DFT results

* MnBi2Te4 (space group R-3m), isolated sheet, N = 2 layers: r2SCAN+rVV10 (remark: not the ground state) electron affinity χ 4.0 eV
* hafnium oxide (HfO2), film, in (010) orientation,, thickness ~8 Å, W replacing the outermost Hf atoms: HSE06@PBE electron affinity χ 3.2 eV
* CdZnSe2 (space group P3m1), (11-20) surface, 8.3 Å film: HSE06@PBE electron affinity χ 3.8 eV
* indium phosphide (InP), film, in (110) orientation,, thickness ~12 Å, As replacing the outermost P atoms: LDA electron affinity χ 4.2 eV
* PbCdSeTe (space group R3m), (11-20) slab, film 6.4 angstroms in thickness: rev-vdW-DF2 electron affinity χ 3.4 eV
* magnesium titanate (MgTiO3) (space group C2/m), (100) slab, film 6.3 angstroms in thickness: PBE+U electron affinity χ 3.2 eV
* Mg4SSe3 (space group P-6m2), (11-20) slab, film 6.7 angstroms in thickness: r²SCAN electron affinity χ 2.8 eV
* zinc-blende CdSe (space group F-43m), (110) surface, 8.6 Å film: BLYP+D3(BJ) electron affinity χ 4.0 eV [lab value: CdSe (hexagonal, P63mc): electron affinity 4.95 eV]
* magnesium germanium nitride (MgGeN2) (space group P3m1), (11-20) slab, film 12.8 angstroms in thickness: vdW-DF-C09 electron affinity χ 3.9 eV
* PbSnO3 (space group Cmcm), (110) surface, 9.3 Å film: r²SCAN electron affinity χ 3.5 eV
* AlGaO3 (space group R3c), (11-20) slab, film 4.9 angstroms in thickness: PBE+D4 electron affinity χ 4.6 eV
* wolframite-type nickel tungstate, (001) slab, film 7.4 angstroms in thickness: HSE06 electron affinity χ 4.7 eV
* Al5P2As3 (space group R3m), (11-20) slab, film 4.0 angstroms in thickness: PBE+D4 electron affinity χ 3.7 eV
* tetragonal zirconia, (100) slab, film 9.0 angstroms in thickness: HSE06@PBE electron affinity χ 1.5 eV [lab value: ZrO2 (phase not stated): electron affinity 2.4 eV]
* NbAs (space group I41md), (110) surface, 8.5 Å film: TPSS electron affinity χ 3.9 eV
* 2H delafossite copper indium oxide, (11-20) slab, film 8.3 angstroms in thickness: LDA electron affinity χ 4.7 eV
* AgBP2S6 (space group C2), isolated sheet, 1 layer thick: HSE06@PBE electron affinity χ 4.1 eV
* Si2GeN4 (space group P21/m), (010) surface, 7.4 Å film: PBEsol electron affinity χ 4.6 eV
* silicon carbide (SiC) (space group P-6m2), isolated sheet, 1 layer thick: PBE0@PBE electron affinity χ 1.8 eV [lab value: SiC (phase not stated): electron affinity 4 eV]
* GaAlN2 (space group P3m1), (11-20) slab, film 6.3 angstroms in thickness: PBE0@PBE electron affinity χ 2.9 eV
* In2TeSe (space group Cm), isolated sheet, 1 layer thick: LDA (remark: doubtful) electron affinity χ 4.5 eV
* HZO (HfZrO4) (space group P2_1), (001) slab, film 5.2 angstroms in thickness: HSE06@PBE electron affinity χ 1.4 eV
* KCdSb (space group P4/nmm), (100) slab, film 19.2 angstroms in thickness: HSE06 electron affinity χ 2.7 eV
* Pt4SSe7 (space group Pm), isolated sheet, N = 2 layers: PBEsol (remark: doubtful) electron affinity χ 4.5 eV